Calculations on B on Si's site next to a vacancy of Si in 3C-SiC (F-43m) (3C polytype, charge -1, spin 1, about Cs symmetry, nucleus: Si with 4 C at 1.84 to 1.90 Å, 3.73 Å from the atom with the most spin, mean of 2 alike) with PBEsol on HSE06 geometries (remark: the ground state is unsure; may be spin-contaminated; the isotropic part lacks core polarization) yield an isotropic hyperfine interaction with the ²⁹Si nucleus of 9.69 MHz and a silicon-29 dipolar hyperfine coupling constant (A∥ − A_iso)/2 of 0.21 MHz.
Calculations on the Te_Si–Pt_Si pair in diamond cubic Si (Fd-3m) (charge +1, spin 1/2, about Cs symmetry, nucleus: Si with 3 Si at 2.32 to 2.36 Å and 1 Pt at 2.33 Å, 2.33 Å from the atom with the most spin) with DD-PBE0 on HSE06 geometries (remark: the isotropic part lacks core polarization) yield an isotropic hyperfine interaction with the ²⁹Si nucleus of -72.0 MHz and a silicon-29 dipolar hyperfine coupling constant (A∥ − A_iso)/2 of -21.7 MHz.